Computed values

V_O–2H complex near the interface of a-ZrO2 on a-Al2O3 (0.1 Å from interface 1 on the amorphous Al2O3 side) was studied in TASK (remark: one site in one model; a metastable level in HSE06; the passivant doesn't stay bonded at the defect; the defect moves or rebonds away from this site; its depth differs with its charge; the same calculation in HSE06 missed its lab check), where its transition level above valence band of amorphous ZrO2 (+4/+3) equals 3.59 eV.